Computed values

r2SCAN+rVV10 run on GaMe3 adsorbed on β-Si3N4(0001) with 6.0 Si-H and 6.0 NH per nm², coverage 0.67 per nm², intact finished: d_min(Ga_ads-N_surf) = 2.45 Å, largest adsorption-induced change in Ga-C bond length = 0.023 Å